crystal & symmetry & functional & remark & result \\
\hline
MgFe3O4 & P2/m & r2SCAN+U & - & V/N 10 Å³ per atom \\
CaNiAu$_5$As$_3$ & Pmn2$_1$, no. 31 & r2SCAN & - & E$_f$ -0.3 eV atom⁻¹ \\
NiMnAl$_2$O$_6$ & R3, no. 146 & HSE06 & the magnetic order is undecided & magnetic moment 0.1 μB per atom \\
Fe$_2$AlC & P6$_3$/mmc, no. 194 & r2SCAN & - & theoretical density 5.95 g cm⁻³; energy relative to competing phases 211 meV atom⁻¹; crystal binding energy relative to isolated atoms 5.09 eV atom⁻¹; Fermi-level density of states 0.31 per eV per atom \\